With r2SCAN+rVV10, we obtain for Cmc21 Ca3Ti2O7(100) on F-43m CuBr(100) a work of separation (WoS) of 0.86 J m⁻², a shortest distance across the interface of 1.85 Å and an interfacial dipole shift of -2.08 eV.

Calculations on the interface between largely disordered Sr₃Nb and amorphous hafnium silicate, interfacial oxygen 7 nm⁻² with r2SCAN meta-GGA (remark: a learned potential made the glass; this method failed its lab check) yield an effective metal work function of 3.657 eV.

With r2SCAN+rVV10, we obtain for the P-4m2 InGaP₂(100) [zincblende (110)]/I-42d copper indium diselenide (110) interface (remark: not checked against measurements) a band offset VBM(InGaP₂) − VBM(CuInSe₂) of -0.47 eV and a band offset CBM(InGaP₂) − CBM(CuInSe₂) of 0.90 eV.

Calculations on Pt2Ga3 on AlN(000-1) with r2SCAN meta-GGA yield an interfacial energy of 1.76 J m⁻².